Calculated properties

crystal & space group & system & theory & remark & result & lab value \\
\hline
Ag2 Cu1 S4 Sb1 & I$\bar{4}$2m & - & HSE06 + SOC & - & undoped conductivity over relaxation time (600 K) 0.0057 ×10¹⁸ per Ω m s; undoped conductivity over relaxation time (900 K) 0.097 ×10¹⁸ per Ω m s & - \\
Au1 Ba5 O1 & C2/c & 197Au Mössbauer effect & r2SCAN meta-GGA & - & quadrupole splitting (Au) 1.75 mm/s; field gradient Vzz (Au) 14.7 ×10²¹ V/m²; field gradient's asymmetry (Au) 0.89 & - \\
Ba5 O9 Pt2 & P321 & chlorine-on-oxygen substitution, site 6g at 0.18 0.49 0.03 & r2SCAN with HSE06 band edges & - & zero phonon line (electron capture at charge 0) 1.85 eV & - \\
Si$_{3}$Ge channel with an amorphous Ti$_{x}$Zr$_{1-x}$O$_{2}$ (x = 0.8) dielectric & - & - & r2SCAN with hybrid band edges & a learned potential made the glass; this method failed its lab check & electron barrier 0.306 eV & - \\
Rb3CaCe3S8 & R-3m & - & r2SCAN+rVV10 & - & electrons per atom (filled shells, Rb 4p) 6.0; band centre from the Fermi level (filled shells, Rb 4p) -11.11 eV; electrons per atom (filled shells, Ce 5d) 2.0; electrons per atom (filled shells, Ce 4f) 1.0; band centre from the Fermi level (filled shells, Ce 4f) -1.18 eV; electrons per atom (filled shells, S 3p) 4.8 & - \\
BeS (110) (F$\bar{4}$3m)/CaMg$_{2}$Bi$_{2}$ (10$\bar{1}$1) (P$\bar{3}$m1) stack & - & - & r2SCAN+rVV10 with HSE06 band edges & this method missed its lab check & conduction offset (film less substrate) -0.26 eV & - \\
Pt1 Rh1 Sb4 & P2$_{1}$/c & - & r2SCAN meta-GGA & - & field gradient's asymmetry (Rh) 0.18; field gradient Vzz (Pt) -3.61 ×10²¹ V/m²; field gradient's asymmetry (Pt) 0.39 & - \\
SrPt2Ga5 & Immm & - & r2SCAN meta-GGA & - & field gradient Vzz (Pt) 5.27 ×10²¹ V/m²; field gradient's asymmetry (Pt) 0.47 & - \\
Fe4 P2 Ti1 & P4$_{2}$/mnm & - & r2SCAN + SOC & - & orbital moments (spins along c, Ti) -0.022 μB; orbital moments (spins along c, Fe) 0.057 μB; orbital moments (spins along a, Ti) -0.011 μB; orbital moments (spins along a, Fe) 0.051 μB & - \\
La8NiIr3Au4 & R-3m & 193Ir Mössbauer spectrum & r2SCAN meta-GGA & - & quadrupole splitting (Ir) -0.89 mm/s; field gradient Vzz (Ir) -5.76 ×10²¹ V/m²; field gradient's asymmetry (Ir) 0.11 & - \\
21R-SiC & R3m & holes & r2SCAN + SOC & - & Seebeck coefficient at 600 K (doping 1e+18 per cm³) 695 μV/K & - \\
Cu1 La1 O3 & Pm$\bar{3}$m & - & r2SCAN meta-GGA & - & field gradient Vzz (Cu) 0.00 ×10²¹ V/m² & - \\
Co5 Ge3 Zn1 & P6$_{3}$/mcm & - & r2SCAN + SOC & - & magnetic anisotropy constant 0.72 MJ/m³; magnetic anisotropy energy 0.095 meV per magnetic atom; magnetic anisotropy field 3.6 T; magnetic hardness parameter 1.87; bound on the energy product 51 kJ/m³ & - \\
Mg2 N1 Ni6 & Fm$\bar{3}$m & - & r2SCAN meta-GGA & - & Curie temperature 29 K; mean field temperature 31 K; Curie Weiss temperature 31 K; spin wave stiffness 1030 meV Å²; exchange stiffness 2.9 pJ/m & - \\
B1 O3 Tl3 & P6$_{3}$/m & at 300 K & r2SCAN meta-GGA & - & four phonon percent of heat carrying phonons scattering 13; tunnelling percent of conductivity 18 & - \\
Cu2 Mg1 & Fd$\bar{3}$m & - & rVV10 & - & isotropic shear modulus 35.6 GPa; isotropic Young's modulus 94.5 GPa; isotropic Poisson's ratio 0.326; elastic constant C11 126 GPa; elastic constant C12 72.8 GPa; elastic constant C13 72.8 GPa & shear modulus = 36 GPa (Voigt average from measured stiffnesses), C11 = 125 GPa, C12 = 71.7 GPa \\